Calculated properties

## one Br atom on free-standing graphene with a divacancy rebuilt as three pentagons and three heptagons
RPBE-D3(0) on r²SCAN+rVV10 geometries results
remark: barely checked against measurements
E_ads at the preferred site (vs. isolated atom, > 0 if bound): 1.15 eV
E_ads(½ Br2) at the deepest site: -0.04 eV
relative stability vs an adatom on the pristine sheet at the deepest site (negative = more stable): -0.35 eV

## TiN(111) surface with every next-layer N site occupied by NH, reaction N-H* + AlMe2(OiPr) → N-AlMe(OiPr)* + CH4 (first ligand exchange), in-plane supercell area 0.93 nm²
RPBE//r²SCAN+rVV10 results
remark: not checked against measurements
adsorption energy before reaction, E(adsorbed) − E(separated): 0.19 eV
energy of reaction between isolated reactants and isolated products: -1.18 eV
reaction energy from separated reactants to adsorbed products, before desorption: -1.09 eV
energy needed to release the adsorbed product into the gas phase: -0.09 eV

## polar orthorhombic (Pca21) HfO2 with Sr on 6.25% of the cation sites and Ta on 12.5% of the cation sites, stress-free, one Hf26Ta4Sr2O64 SQS, monodomain, 1 = long axis, 3 = polarization direction with fluorite as the nonpolar reference
DFT-PBEsol results
remark: not checked against measurements
piezoelectric modulus d33: -0.8 pm/V
piezoelectric modulus d31: -4.7 pm/V
piezoelectric modulus d32: -2.3 pm/V
piezoelectric modulus d15: -2.2 pm/V
piezoelectric modulus d24: 10.5 pm/V
effective piezoelectric coefficient d33,f of a clamped film along c: -2.88 pm/V

## the reaction cyclo[C(CH3)CCCHCH(O)]* → cyclo[C(CH2)CCCHCH(O)]* + H* on Ir(100)
rev-vdW-DF2 results
remark: this method missed its lab check
E_a from the adsorbed reactant: 0.74 eV

## Hf0.5Zr0.5O2 (orthorhombic, Pca21, polar) with 1.56% of the anions replaced by S, stress-free, one Hf16Zr16O63S SQS, monodomain, 1 = long axis, 3 = polarization direction with fluorite as the nonpolar reference
r²SCAN+rVV10 results
remark: not checked against measurements
elastic stiffness constant C11: 387 GPa
elastic stiffness constant C22: 389 GPa
elastic stiffness constant C33: 372 GPa
elastic stiffness constant C23: 128 GPa
elastic stiffness constant C13: 111 GPa
elastic stiffness constant C12: 154 GPa

## thermal ALD of CuAl2 on Al/Cu-terminated θ-CuAl2(101) from [Cu(Me-amd)]2, then Al(CH3)2Cl, then H2, doses: 10 Pa for 2 s then 100 Pa for 10 s then 100 Pa for 10 s, with 5 s purges, Me-amd: N,N'-dimethylacetamidinate
a mean-field microkinetic model on rev-vdW-DF2 (worse than guessing on published processes) results
remark: this model missed its lab check; growth from the precursor alone may be false; the precursor already loosens a ligand as it lands; the model has no sink for the precursor's carbon, so any that stays limits growth; saturation is unsure, as dense layers rebuild the surface; unlimited, CVD-like growth from an endless supply of gas, off the film's composition, with solid C favoured; the amount may depend on the film's assumed reach
net growth per cycle (GPC) of Al at 400 °C: 40 atoms/nm²
net growth per cycle (GPC) of Cu at 400 °C: 40 atoms/nm²

## bare r-TiO2(110) (r = rutile), ligand transfer O* + PCl3 → O-PCl2* + Cl*, which hands Cl to a top Ti atom (originally bonded to 5 O), 1.15 nm² slab cell
HSE06-D3(BJ)//r²SCAN+rVV10 results
remark: not checked against measurements; a higher saddle may lie on the way; a lower path may exist; a spin crossing wasn't calculated; its electronic state is in doubt; other bonds change too; sensitive to the slab's thickness; the saddle covers only a later part of the step
ΔE_TS (relative to the separated reactants): -0.65 eV

## a single Ru adatom at a B step (with a triangular microfacet), with Sn in every third site of its edge, of Ru(0001)
transition-state theory on r²SCAN+rVV10 with PBEsol's prefactor results
remark: this method missed its lab check on barriers; the program warned about an electronic state; functionals disagree on its spin; the slab's magnetism may be an artefact; the added element's arrangement is assumed; the prefactor is assumed, and may be tenfold off
interlayer mass-transport rate per path, exchange mechanism, downward, at 25 °C: 2e+06 s⁻¹
interlayer mass-transport rate per path, exchange mechanism, downward, at 100 °C: 3.6e+07 s⁻¹
interlayer mass-transport rate per path, exchange mechanism, downward, at 250 °C: 9.7e+08 s⁻¹
interlayer mass-transport rate per path, exchange mechanism, downward, at 400 °C: 6.1e+09 s⁻¹

## hexagonal lanthanum sesquioxide, Si atom occupying a La lattice site, charge -1, Cs symmetry, local vibrational mode: the 2nd highest of 2
DFT-r2SCAN results
remark: its lab check passed, but had no case like this; the structure may be metastable in r2SCAN
harmonic vibrational frequency shift on substituting ³⁰Si for the defect's ²⁸Si: -8.8 cm⁻¹
change in harmonic vibrational frequency on ¹⁸O labelling of one ¹⁶O lying 1.73 Å from the Si of the defect: -19.4 cm⁻¹

## cobalt metal (P63/mmc), step along [-12-10] (that of faces tilted towards (0001)) on the (10-11) surface, vicinal surface: (20-23), unreconstructed, step height: one layer, terrace width: 10.0 Å, terrace termination: short d_12, edge termination: 2nd lowest PBEsol energy, min. CN: 7 (Co)
RPBE on rescaled PBEsol geometries results
remark: the same calculation in r2SCAN+rVV10 missed its lab check; depends on the convention for the terraces' area, here their perpendicular projection
energy to form one repeat length of step edge: 213 meV
step energy per unit length: 84.7 meV/Å

## atomic-Zr-covered Al-terminated D023-ZrAl3(110) surface, slab cell with a surface area of 1.47 nm²
RPBE//rev-vdW-DF2 results
remark: not checked against measurements
average formation energy per adsorbate with respect to solid Zr, 0.7 adsorbates/nm²: 0.34 eV
average formation energy per adsorbate with respect to solid Zr, 9.5 adsorbates/nm²: 0.04 eV
average formation energy per adsorbate with respect to solid Zr, 10.9 adsorbates/nm²: 0.05 eV
average formation energy per adsorbate with respect to solid Zr, 13.6 adsorbates/nm²: 0.08 eV
average formation energy per adsorbate with respect to solid Zr, 16.3 adsorbates/nm²: 0.18 eV

## 4H-SiC (P63mc), Al on Si's site next to a vacancy of Si, on the hexagonal site of Si and the quasi-cubic site of Si, net spin 1 μB at charge 0 and 2 μB at charge -1, in a metastable form at charge 0
DFT-r2SCAN results
remark: the same atoms are lower as another defect; may be a broken-symmetry spin state; the spin is unsure; the pair isn't bound at some charges
configuration coordinate displacement ΔQ for the 0/-1 transition: 0.58 amu^½ Å
largest atomic displacement between the 0 and -1 charge states: 0.11 angstrom

## reaction of the OH⁻ anion with In(OH)2(H2O)–AsH2 (model compound for InAs) that cleaves the In–As linkage in water, no extra explicit H2O, [etchant] = 1 M, hydrolytic pathway
ωB97M-V/SMD//B3LYP-D4 results
remark: this method missed its lab check; the metal has fewer neighbors than in many solids, so may react far more easily than its film; the metal may hold too few waters; with so few waters the barrier may be far off; ωB97M-V's barriers on metals are below measured ones
activation free energy at 25 °C (largest rise from the reactants or any earlier minimum): 104.8 kJ mol⁻¹
base-10 logarithm of the per-bond Eyring rate in s⁻¹ at 25 °C and an etchant concentration of 1 mol L⁻¹: -5.6

## baddeleyite (zirconium(IV) oxide), pair made of the O vacancy and a Sr atom occupying a Zr lattice site, charge +1, spin 1/2, on the O site with 3 Zr at a mean 2.09 Å, about C1 symmetry, nucleus: Zr with 7 O at 2.02 to 2.38 Å, 2.34 Å from the atom with the most spin
PBEsol on HSE06 geometries results
remark: this charge is never the stable one; the isotropic part is numerically unsure by about 3 MHz; the isotropic part lacks core polarization
⁹¹Zr isotropic hyperfine coupling constant: 10.2 MHz

## S3SeZn4 (P-43m), interstitial Ta, alloy with an ordered atomic arrangement
DFT-HSE06 results
remark: a lower state may be missing; this method missed its lab check on levels
ZPL for capture of a valence-band hole (initial charge state +1): 2.20 eV
Franck–Condon relaxation energy on hole trapping by the +1 charge state: 0.85 eV
mean phonon energy ħω for hole capture at q = +1: 19 meV
S (Huang–Rhys, lower bound) for h⁺ capture at q = +1: 43.7
classical hole capture barrier from the configuration coordinate diagram (initial charge +1): 0.54 eV
peak photon energy emitted if hole capture by the +1 charge state is radiative: 1.35 eV

## excess hydrogen atom in a-Ti47N33O20, in one cell, at the highest saddle of the easiest endless path, with nearby atoms Ti 1.74, N 2.31, O 2.32 Å away, without zero-point energy
PBEsol on rescaled r²SCAN geometries results
remark: not checked against measurements; for H in metallic glasses such barriers are mostly above the measured ones; a learned potential made the glass
per-atom permeation barrier relative to gaseous H2: 1.07 eV
E_a for diffusion: 1.82 eV

## amorphous Ga-Zn oxide (Ga:Zn = 1:1), Ga atom (bonded to 4 O; to 5 O without the defect; 2.23 Å from the defect) at an O vacancy (charge +2; the missing O was bonded to 1 Ga and 3 Zn; nearest metals Ga at 2.2 Å, Zn at 2.7 Å, Zn at 2.8 Å, Zn at 2.8 Å and Zn at 3.1 Å)
DFT-r2SCAN results
remark: not checked against measurements; a learned potential made the glass; includes a lasting rearrangement of the glass; without the cell's charged background, about 0.2 eV higher per unit of positive charge; with the core hole its sign may differ
initial-state gallium 1s core-electron binding energy minus its mean value in the film without defects: 0.42 eV
initial-state Ga 1s core-level shift (CLS) from the same atom's binding energy in the pristine structure: 0.51 eV

## an As dangling bond (backed by two Ga and one In) near the interface of Al2O3 on In0.5Ga0.5As(110), 1.0 Å into the In0.5Ga0.5As from interface 1, the upper (110) face of In0.5Ga0.5As against Al2O3, total charge +1, reaction: As-H → bare As + H in a nearby bond
DFT-r2SCAN results
remark: one path at one site in one model; the bonds that change differ from those named; more than one step, with one saddle converged; only H's modes are counted; not checked against measurements
ZPE correction to the forward barrier (H): -0.105 eV
zero-point energy correction to the forward activation energy, with deuterium: -0.074 eV
ZPE(transition state) − ZPE(final state) for hydrogen: -0.120 eV
change in reverse barrier height due to zero-point energy, D case: -0.085 eV
zero-point energy correction to the reaction energy, with hydrogen: 0.015 eV
ZPE correction to the reaction energy (D): 0.010 eV

## Al3GaP4 (P-43m), Cu atom occupying a Ga lattice site, alloy with an ordered atomic arrangement
DD-RSH-CAM results
remark: this method missed its lab check on levels
emission FWHM at 300 K for hole capture in charge state -2: 0.25 eV

## wurtzite zinc monoxide (P63mc), pair made of a Na atom occupying a Zn lattice site and an In atom occupying a Zn lattice site, minimum-energy configuration at every charge state
DFT-HSE06 results
remark: not checked against measurements
lowest principal value of the force dipole tensor at defect charge q = 0 (positive when it dilates the crystal): 8.9 eV
second-largest principal component of the elastic dipole tensor for charge state 0 (positive if the defect expands the lattice): 11.5 eV
largest principal value of the elastic dipole tensor in charge state 0 (positive for lattice expansion): 11.7 eV

## the second intermediate in the aqueous cleavage of the Zr-O bond of Zr(OH)3-OZr(OH)3 (a cluster model of ZrO2) by HF2⁻, 2 further explicit waters, etchant at 1 mol/L, a path on which the metal first binds the new group; at this point: with the bond whole and a new group other than water on the metal
B3LYP-D4/C-PCM results
Zr–O_LG distance (LG: leaving group): 1.956 angstrom

## amorphous form of GaF3, ligand transfer F* + Sn(acac)2 → acac* + SnF(acac), which hands acac to a top Ga atom (originally bonded to 5 F), 1.39 nm² slab cell
r²SCAN+rVV10 results
remark: this method missed its lab check on barriers; a lower path may exist; a more strongly bound state lies off this path; one site of one small amorphous model
effective barrier including desorption, defined as the largest rise from any state to a later state: 1.13 eV

## bare Ta(110), ordered monolayer of the amine C8H19N (R-NH2 → RNH2*, R = octyl), 4.35 molecules per nm², 1 per cell
r²SCAN+rVV10 on rev-vdW-DF2 geometries results
remark: this kind of calculation missed its lab check; such changes were mostly too negative
Φ_coated − Φ_uncoated: -3.02 eV

## gas-phase protolysis Ru(Me-amd)2(CO)2 + N2H4 → Ru(Me-amd)(NH2NH)(CO)2 + HMe-amd, HMe-amd: N,N'-dimethylacetamidine, Me-amd: N,N'-dimethylacetamidinate
transition-state theory with Eckart tunneling on ωB97M-V//ωB97X-D3(BJ) results
remark: this method missed its lab check on rates; overstated, as the saddle lies below the reactants
common logarithm of the limiting high-pressure reaction probability per collision at 100 °C: -7.1
common logarithm of the limiting high-pressure reaction probability per collision at 200 °C: -5.3
common logarithm of the limiting high-pressure reaction probability per collision at 300 °C: -4.8
common logarithm of the limiting high-pressure reaction probability per collision at 400 °C: -4.9

## interfacial O vacancy in Al-doped HfO2/SiO2 on Si(001), 0.2 Å into the amorphous HfO2 from interface 3, the second interface of SiO2 with HfO2, total charge 0, reaction: the O vacancy + H2 → 2 H on its cations
r²SCAN+rVV10 + transition-state theory with a kT/h prefactor results
remark: one path at one site in one model; may include a change elsewhere in the stack; not checked against measurements
log10(k_f/s⁻¹) with zero-point energy correction at 125 °C: 9.2
log10(k_f/s⁻¹) with zero-point energy correction at 400 °C: 10.9
log10(k_reverse [s⁻¹]) at 125 °C, incl. ZPE: 9.8
log10(k_reverse [s⁻¹]) at 400 °C, incl. ZPE: 11.3

## Si0.5Ge0.5(100) surface with OH on the Si atom and H on the Ge atom of every dimer, on alternating sides of the dimer row, etch step (*Ge)2(*GeH)Si(OH) + HBr(g) → (*Ge)(*GeH)SiBr(OH) + *GeH (HBr breaking the Si-Ge back bond), Si site with initial bond lengths Si-O 1.66 Å and Si-Ge 2.39, 2.39, 2.46 Å, breaking the 2.39 Å bond, 1.22 nm² cell
transition-state theory on HSE06-D3(BJ)//r²SCAN+rVV10 results
remark: r2SCAN+rVV10 missed its lab check on barriers; one random arrangement of the alloy
log10 of the elementary-step rate per free surface site in s⁻¹ from the gas at p = 1 Torr and T = 25 °C: -4.1
log10 of the elementary-step rate per free surface site in s⁻¹ from the gas at p = 1 Torr and T = 250 °C: -1.5
log10 of the elementary-step rate per free surface site in s⁻¹ from the gas at p = 1 Torr and T = 600 °C: 0.0
log10 of the elementary-step rate constant in s⁻¹ from the adsorbed state at T = 25 °C: -1.7
log10 of the elementary-step rate constant in s⁻¹ from the adsorbed state at T = 250 °C: 4.4
log10 of the elementary-step rate constant in s⁻¹ from the adsorbed state at T = 600 °C: 7.7

## Na on W's site in amorphous W39Si23N38, mean over sites
DFT-r2SCAN results
remark: not checked against measurements; a learned potential made the glass; some hops differ from the host atom's; only 2 sites gave a value; sites were chosen for an easy hop of the host's atom
vacancy binding energy, E_b, with a neighbouring W vacancy (positive if attractive): -0.20 eV
difference in vacancy-mediated diffusion activation energy from W self-diffusion, taken as barrier difference less vacancy binding energy: -0.90 eV

## Be-doped Si3Ge (P-4m2, 6.25% of Ge sites substituted, 7.5×10²⁰ cm⁻³), ordered alloy, neutral dopants in a periodic supercell, undoped r2SCAN lattice parameters, without SOC
TASK on r²SCAN geometries results
remark: not checked against measurements
distance of E_F below the VB edge (undoped host, equal number of holes, jellium countercharge): 0.477 eV

## an As vacancy near the interface of Al2O3 on As-terminated GaAs(001), 0.7 Å into the GaAs from interface 1, the upper As-terminated (001) face of GaAs against Al2O3
DFT-HSE06 results
remark: one site in one model; one charge is only metastable; includes a wider rearrangement of the stack; the defect moves or rebonds away from this site; the carrier is trapped on other atoms nearby; this method missed its lab check
ε(-1/-2) − E_VBM, GaAs: 1.57 eV

## zinc-blende gallium monoarsenide (F-43m), pair made of an O atom occupying an As lattice site and a B atom occupying a Ga lattice site, charge -1, Cs symmetry, atom: the defect's O, with 1 B and 1 Ga as neighbours
DFT-r2SCAN results
ω_E (stiffest axis, all other atoms clamped): 880 cm⁻¹
second-highest vibrational wavenumber from the single-atom partial Hessian (all other atoms frozen): 305 cm⁻¹
Einstein-oscillator wavenumber ν̃_E for one atom vibrating along its axis of smallest force constant in an otherwise rigid lattice: 245 cm⁻¹

## zinc blende AlN with Zn on 12.5% of the cation sites and W on 4.17% of the cation sites, stress-free, one quasi-random Al40Zn6W2N48 cell
DFT-PBEsol results
remark: not checked against measurements
ΔE vs. wurtzite (B4): 23.3 meV per formula unit

## reaction of Rh(OH)2F4 with H2O to form Rh(OH)3F3 and HF in the gas phase
ωB97X-D3(BJ) results
entropy of activation ΔS‡ at 298 K and 1 bar for the quartet path, measured from the separated reactants: -140.2 J/(mol K)
ZPE contribution to the activation enthalpy ΔH‡ from separated reactants, quartet path: 7.2 kJ mol⁻¹